{"compound": "S3TeW2", "space_group": "No. 156", "system": "neutral vacant W site (next to 3 S and 3 Te), cell size N_atoms = 24", "method": "DFT-LDA", "calculated HOMO-LUMO energy gap ΔEHL [eV]": 0.000}
{"compound": "Ge3LaRh", "space_group": "No. 107", "system": "(100) facet, 8.8 Å thick", "method": "LDA+SOC", "electron work function [eV]": 4.31}
{"compound": "Sn2AsBr", "space_group": "Pmn21", "system": "sheet, 1 layer", "method": "rev-vdW-DF2", "average nearest-neighbor distance [Å]": 2.773, "thickness t measured between outermost atomic centres [Å]": 9.253, "lattice parameter a [Å]": 4.170, "length of lattice vector b [Å]": 4.899}
{"compound": "B2CSe", "space_group": "No. 160", "system": "2D sheet, 2 layers thick", "method": "DFT-LDA", "calculated lowest direct band-gap energy E_dir [eV]": 3.012}